Computed values

Task: estimate the r2SCAN+SOC result for Mn5Ge3B (P6_3/mcm, #193).
Answer: μ_orb of Ge (spins ∥ c) -0.002 Bohr magnetons and orbital moment μL of Ge for spins parallel to the a axis -0.001 Bohr magnetons

Task: estimate the r2SCAN+SOC result for LaMn2Ge2 (I4/mmm).
Answer: μ_orb of Mn (spins ∥ c) 0.008 Bohr magnetons and orbital moment μL of Mn for spins parallel to the a axis 0.010 Bohr magnetons

Q: What does r2SCAN+SOC give for Ti5MnCo6 (Cmmm, #65)?
A: The orbital moment μL of Mn for spins parallel to the a axis is 0.013 Bohr magnetons and the orbital magnetic moment of manganese with spins along the b axis is 0.014 Bohr magnetons.

Task: estimate the r2SCAN+SOC result for TiNi9Ga2 (P4/mmm, #123).
Answer: μ_orb of Ti (spins ∥ c) -0.002 Bohr magnetons and orbital moment μL of Ti for spins parallel to the a axis -0.002 Bohr magnetons

Q: What does r2SCAN+SOC give for Nb2CrFe (Fm-3m)?
A: The μ_orb of Fe (spins ∥ c) is 0.028 Bohr magnetons and the orbital moment μL of Fe for spins parallel to the a axis is 0.026 Bohr magnetons.

Q: What does r2SCAN+SOC give for Ta4CrMn (P4/mmm, #123)?
A: The μ_orb of Cr (spins ∥ c) is -0.009 Bohr magnetons and the orbital moment μL of Cr for spins parallel to the a axis is -0.015 Bohr magnetons.

Task: estimate the r2SCAN+SOC result for PtCrHfO6 (P4_2nm, #102).
Answer: orbital moment μL of Pt for spins parallel to the a axis 0.003 Bohr magnetons

Q: What does r2SCAN+SOC give for Zr3MnRh2 (P4/mmm, #123)?
A: The μ_orb of Mn (spins ∥ c) is 0.001 Bohr magnetons and the orbital moment μL of Mn for spins parallel to the a axis is 0.005 Bohr magnetons.

Q: What does r2SCAN+SOC give for V5Co (Cmmm, #65)?
A: The orbital magnetic moment of cobalt with spins along the b axis is 0.042 Bohr magnetons.

Task: estimate the r2SCAN+SOC result for Zr2FePt9 (P4/mmm, #123).
Answer: orbital moment μL of Fe for spins parallel to the a axis 0.049 Bohr magnetons and μ_orb of Fe (spins ∥ c) 0.055 Bohr magnetons

Task: estimate the r2SCAN+SOC result for V2CoSi (Ama2, #40).
Answer: orbital magnetic moment of cobalt with spins along the b axis 0.034 Bohr magnetons

Task: estimate the r2SCAN+SOC result for Mn2Co2NiPtAl2 (P-4m2, #115).
Answer: orbital moment μL of Al for spins parallel to the a axis -0.002 Bohr magnetons